Compound & Theory & Remark & ion-clamped dielectric constant & Total static dielectric constant \\
\hline
melt-quenched amorphous Zn0.68Sn0.25Al0.07O1.29 & r²SCAN+rVV10 & a learned potential made the glass & 4.11 & 13.4 \\
melt-quenched amorphous In0.51Sn0.49Ox & r²SCAN+rVV10 & a learned potential made the glass & 4.48 & 16.6 \\
amorphous Y41Zr38Hf21 oxide & r²SCAN+rVV10 & a learned potential made the glass & 4.27 & 20.5 \\
melt-quenched amorphous Si0.3Te0.7O2 & r²SCAN+rVV10 & a learned potential made the glass & 3.88 & 17.5 \\
melt-quenched amorphous Ti0.62Nb0.24Lu0.14O2.05 & r²SCAN+rVV10 & a learned potential made the glass & 5.06 & 25.2 \\
melt-quenched amorphous Hf0.5Zr0.27Al0.13Nb0.1O1.98 & r²SCAN+rVV10 & a learned potential made the glass & 4.35 & 19.2 \\
melt-quenched amorphous Se0.57Ge0.43 & r²SCAN+rVV10 & a learned potential made the glass & 9.17 & 17.6 \\
amorphous Al30Mg28Si27Zr15 oxynitride with 50% N & r²SCAN+rVV10 & a learned potential made the glass & 3.81 & 11.8 \\
amorphous Al$_{0.6}$Mg$_{0.33}$Si$_{0.07}$O$_{x}$ & r²SCAN+rVV10 & a learned potential made the glass & 2.77 & 8.85 \\
amorphous Ge36Te42Se22 & r²SCAN+rVV10 & a learned potential made the glass & 12.2 & 19.5 \\
melt-quenched amorphous Se0.47Ge0.31Sb0.22 & r²SCAN+rVV10 & a learned potential made the glass & 14.0 & 26.1 \\
melt-quenched amorphous Hf0.51Sr0.3Zr0.19O1.7 & r²SCAN+rVV10 & a learned potential made the glass & 3.92 & 16.9 \\
melt-quenched amorphous Hf0.59Al0.36Zr0.05O1.82 & r²SCAN+rVV10 & a learned potential made the glass & 3.90 & 15.9 \\
melt-quenched amorphous As0.46Se0.33Ge0.21 & r²SCAN+rVV10 & a learned potential made the glass & 9.97 & 12.8 \\
melt-quenched amorphous Al0.77Ti0.14Hf0.09O1.61 & r²SCAN+rVV10 & a learned potential made the glass & 3.41 & 12.5 \\
amorphous Si23As11Se58Te8 & r²SCAN+rVV10 & a learned potential made the glass & 5.35 & 6.86 \\